GFN1-xTB (tight binding) gives Ga<sub>4</sub>AlP<sub>2</sub>As<sub>3</sub> in R3m ((0001) in-plane biaxial strain of -1%) a mean atomic volume of 22.7 Å³ per atom.

PET-OMat-S (machine-learned potential) gives PdCoSi<sub>4</sub> in P4/mmm a mean atomic volume of 14.3 Å³ per atom.

optB88-vdW predicts that SnWO<sub>5</sub> in I4mm has a mean atomic volume of 19.3 Å³ per atom.

PW91 gives RuIrGe in P6<sub>3</sub>/mmc a mean atomic volume of 14.6 Å³ per atom.